First-principles data

| formula | case | theory | remark | result |
|---|---|---|---|---|
| monoclinic P21/c ZrO<sub>2</sub> co-doped with Ba (3.12%) and Nb (6.25%) on the cation sublattice | zero stress, one Zr<sub>29</sub>Nb<sub>2</sub>BaO<sub>64</sub> special quasirandom structure (SQS) | r²SCAN+rVV10 | - | average dynamical charge of Nb, Born (transverse) 6.28 e; average dynamical charge of Zr, Born (transverse) 5.34 e; average dynamical charge of Ba, Born (transverse) 2.88 e; average dynamical charge of O, Born (transverse) -2.66 e |
| Nb,N-codoped polar orthorhombic ZrO<sub>2</sub> (Pca2₁) with Nb on 6.25% of cation sites and N on 3.12% of anion sites | zero stress, one Zr<sub>30</sub>Nb<sub>2</sub>O<sub>62</sub>N<sub>2</sub> special quasirandom structure (SQS) | r²SCAN+rVV10 | - | average dynamical charge of Nb, Born (transverse) 6.13 e; average dynamical charge of Zr, Born (transverse) 5.40 e; average dynamical charge of O, Born (transverse) -2.71 e; average dynamical charge of N, Born (transverse) -3.28 e |
| monoclinic (P21/c) HfO2 with Ca on 3.12% of the cation sites and Nb on 6.25% of the cation sites | stress-free, one quasi-random Hf29Nb2CaO64 cell | r²SCAN+rVV10 | - | average dynamical charge of Nb, Born (transverse) 6.16 e; average dynamical charge of Hf, Born (transverse) 5.17 e; average dynamical charge of Ca, Born (transverse) 2.53 e; average dynamical charge of O, Born (transverse) -2.57 e |
| tetragonal P42/nmc HfO<sub>2</sub> co-doped with Nb on 3.12% of cation sites and N on 1.56% of anion sites | zero stress, one Hf<sub>31</sub>NbO<sub>63</sub>N special quasirandom structure (SQS) | r²SCAN+rVV10 | - | average dynamical charge of Nb, Born (transverse) 5.68 e; average dynamical charge of Hf, Born (transverse) 5.30 e; average dynamical charge of O, Born (transverse) -2.65 e; average dynamical charge of N, Born (transverse) -3.06 e |
| t-Hf<sub>0.5</sub>Zr<sub>0.5</sub>O<sub>2</sub> (space group P42/nmc) with 12.5% Nb on the cation sublattice and 3.12% compensating cation vacancies per cation site | zero stress, one Zr<sub>14</sub>Hf<sub>13</sub>Nb<sub>4</sub>O<sub>64</sub> special quasirandom structure (SQS) | r²SCAN+rVV10 | the tetragonal cell is distorted, and is tetragonal only on average | average dynamical charge of Nb, Born (transverse) 6.28 e; average dynamical charge of Hf, Born (transverse) 5.40 e; average dynamical charge of Zr, Born (transverse) 5.40 e; average dynamical charge of O, Born (transverse) -2.67 e |